Computed values

Crystal, Symmetry, System, Method, Remark, Result
low-density amorphous InGaZnO4 (5.24 g/cm³), -, "In atom (bonded to 4 O and 1 H; to 5 O without the defect; 1.90 Å from the defect) at an O vacancy with one H 2.3 Å away (charge +1; as H on metal; the missing O was bonded to 1 In, 1 Ga and 1 Zn; the metals nearest to the vacant site are In at 2.1 Å, Zn at 2.4 Å, Ga at 3.3 Å, In at 3.5 Å and Zn at 3.7 Å)", DFT-r2SCAN, "such values missed their lab check, which had only other elements; a learned potential made the glass; includes a lasting rearrangement of the glass; the sign means little, as η is near 1", quadrupole coupling C_Q of ¹¹⁵In -205 MHz; field-gradient asymmetry η 0.90
amorphous In-Ga-Zn-O (In:Ga:Zn = 3:1:2), -, "In atom (bonded to 5 O; to 6 O without the defect; 3.93 Å from the defect) at an O vacancy holding two H (charge +2; as one H on metal and a hydroxyl; the missing O was bonded to 1 In and 2 Zn; nearest metals Zn at 1.9 Å, Zn at 2.0 Å, In at 2.1 Å, In at 3.3 Å and Ga at 3.4 Å)", LAK on r2SCAN geometries, "such values missed their lab check, which had only other elements; a learned potential made the glass", quadrupole coupling C_Q of ¹¹⁵In 264 MHz
beta-Ga2O3, No. 12, "phosphorus-on-oxygen substitution, at the O site with 3 Ga neighbors (average distance 1.91 Å), spin moment 1 μB in the +2 charge state and 0 μB in the +1 charge state, with the +1 charge state in a metastable structure", DD-r2SCAN, one charge is never the lowest (negative U); the host also self-traps holes; such values missed their lab check, vertical emission energy if radiative (hole capture at charge +1) 1.64 eV; vertical photoionization energy (hole release from charge +2) 4.15 eV
"indium zinc oxide (amorphous, 5 In per 1 Zn)", -, "O atom (bonded to 3 In and 1 Zn at 2.15 to 2.22 Å), quenched sample no. 6, free of defects", r2SCAN with semicore states, such values missed their lab check; a learned potential made the glass, quadrupole coupling C_Q of ¹⁷O 0.97 MHz
the reaction AlH3(N(CH3)3)* → AlH2(N(CH3)3)* + H* on Ir(111) precovered with 2.5 Me-amd per nm², -, "1.61 nm² cell, Me-amd: N,N'-dimethylacetamidinate", rev-vdW-DF2, this method missed its lab check on clean surfaces' barriers; it may split as it lands, activation barrier from the adsorbed reactant 0.32 eV
"gallium zinc oxide (amorphous, 1 Ga per 1 Zn)", -, "Ga atom (with a share of the trapped electrons; neighbours O at 1.87, 1.88 and 2.03 Å; H at 1.99 Å; nearest metal Zn at 2.40 Å; 1.72 Å from the defect) at an O vacancy holding one H (charge -1; as H on metal; the missing O was bonded to 2 Ga and 1 Zn; nearest metals Ga at 1.7 Å, Ga at 2.0 Å, Zn at 2.2 Å, Ga at 3.6 Å and Ga at 3.6 Å)", HSE06 on r2SCAN geometries, such values missed their lab check; a learned potential made the glass; metals trap two of the electrons, quadrupole coupling C_Q of ⁷¹Ga 21.7 MHz; field-gradient asymmetry η 0.78
amorphous Ti60C15N25 (a-Ti60C15N25), -, "melt-quenched, static structure", LDA + Kubo-Greenwood on PBEsol geometries, the same calculation in r2SCAN missed its lab check on glasses; some light atoms bonded to each other; not fully relaxed; a learned potential made the glass, residual resistivity 216 μΩ cm
short-circuited TiN(111)/Al0.67Sc0.33N(0001)/TiN(111) capacitor with a wurtzite film and Ti-terminated electrodes, -, "8 cation planes thick, ordered alloy with zigzag chains of the rarer cation, rock-salt TiN strained to fit the film, single domain, with 1/3 F added for each outermost cation at its top interface, polarized toward the top interface", RPBE on r2SCAN+rVV10 geometries, the same calculation in HSE06 missed its lab check; the electrode is strained by up to 5.6%, electron barrier (interface that the polarization points away from) 0.50 eV; electron barrier (interface that the polarization points toward) 1.13 eV; hole barrier (interface that the polarization points away from) 2.47 eV; hole barrier (interface that the polarization points toward) 1.84 eV
amorphous In-Ga-Zn-O (In:Ga:Zn = 10:1:1), -, "random O atom, defect-free", r2SCAN with a full core hole, such values missed their lab check; a learned potential made the glass, "centroid of the O K-edge absorption (over 528 to 548 eV, with 1 eV broadening, calibrated to ZnO's measured peak, mean over the 6 sites where it's bonded to 3 In and 1 Zn) 538.29 eV; centroid of the O K-edge absorption (over 528 to 548 eV, with 1 eV broadening, calibrated to ZnO's measured peak, mean over the 19 sites where it's bonded to 4 In) 538.22 eV"
reaction Pt(CH2CHCH2)2(g) → Pt(s) + 7/4 CH2CCH2(g) + 3/4 CH4(g), -, -, optB88-vdW//rev-vdW-DF2, "this method missed its lab check, putting depositions too far uphill", electronic reaction energy 0.56 eV; reaction free energy with each gas at 1 bar (200 °C) -0.78 eV; reaction free energy with each gas at 1 bar (300 °C) -1.03 eV; reaction free energy with each gas at 1 bar (400 °C) -1.27 eV
gas-phase reaction CoCp2 + Si(NH2)4 → Co(NH2)Cp + Si(NH2)3(cyclo[CHCHCHCHCH]), -, second reactant: a molecular model of an amino group; surface modeled: silicon nitride, transition-state theory with Eckart tunneling on ωB97M-V//ωB97X-D3(BJ), "not checked against measurements; another of the model's groups binds in the highest saddle, which may lie too low; needs a change of spin, so may be far slower; a path in another spin may be far faster", "log10 of the rate constant in cm³ molecule⁻¹ s⁻¹ (100 °C, quartet path, high-pressure limit) -31.8; log10 of the rate constant in cm³ molecule⁻¹ s⁻¹ (200 °C, quartet path, high-pressure limit) -28.3; log10 of the rate constant in cm³ molecule⁻¹ s⁻¹ (300 °C, quartet path, high-pressure limit) -26.0; log10 of the rate constant in cm³ molecule⁻¹ s⁻¹ (400 °C, quartet path, high-pressure limit) -24.4"
TiN, Fm-3m, "randomly placed Ru atoms on Ti sites, 2.9 per 100 lattice sites, or 6% of the Ti sites", DFT-PBEsol, -, density of states at the Fermi level 0.42 states/(eV atom)
sublimation Ga2(C5H4N)2(Me)4(s) → Ga2(C5H4N)2(Me)4(g) (C5H4N has SMILES [c-]1ccccn1), -, "molecular crystal in C2/c with Z = 4 in the primitive cell, ordered approximant of a disordered structure", r2SCAN-D4//rev-vdW-DF2, the same calculation in rev-vdW-DF2 missed its lab check on differences between like compounds, static sublimation energy (no vibrations) 117.8 kJ/mol; sublimation enthalpy at 298 K 113.5 kJ/mol; D4 dispersion part of the static sublimation energy 77.2 kJ/mol
luzonite Ga3AlAs4, P-43m, "interstitial Ta, an ordered alloy", DFT-r2SCAN, the spin is unsure; a lower state may be missing, "unpaired electrons (charge +2) 3; unpaired electrons (charge +1) 2; unpaired electrons (charge 0) 1; unpaired electrons (charge -1) 0.0; local moment on the Ta atom (charge +2, in its PAW sphere) 1.46 μB; local moment on the Ta atom (charge +1, in its PAW sphere) 1.00 μB"
aqueous cleavage of the Sn-O bond of Sn(CH3)2(OH)-OSn(OH)2CH3 (a cluster model of a tin-oxo resist) by water, -, "hydrolyzed in pure water, 3 more waters included explicitly", ωB97M-V/SMD//B3LYP-D4, "this method missed its lab check; the change with temperature is unreliable; rough, as its top isn't a saddle; the metal has fewer neighbors than in many solids, so may react far more easily than its film; the metal may hold too few waters; ωB97M-V's barriers on metals are below measured ones; forms with a further bridge, which can be much lower, were left out", "Gibbs energy barrier at 80 °C (largest rise from the reactants or any minimum reached first) 31.7 kJ/mol; log10 of the Eyring rate per bond in s⁻¹ (80 °C, in pure water) 8.2; Gibbs energy barrier at 160 °C (largest rise from the reactants or any minimum reached first) 46.2 kJ/mol; log10 of the Eyring rate per bond in s⁻¹ (160 °C, in pure water) 7.4"
tetragonal Pt2Si, No. 139, "unsupported (101) film with a thickness of 1.65 nm, made, 15-atomic-layer slab, both surfaces Pt-terminated, unrelaxed spacing of 0.82 Å to the subsurface Si layer, T = 300 K, transport along [1-1-1]", DFT-r2SCAN, not checked against measurements, ballistic conductance per width (Fermi level shifted by -0.2 eV) 10.8 G₀/nm; ballistic conductance per width (Fermi level shifted by -0.1 eV) 10.9 G₀/nm; ballistic conductance per width (Fermi level shifted by +0.1 eV) 10.8 G₀/nm; ballistic conductance per width (Fermi level shifted by +0.2 eV) 10.2 G₀/nm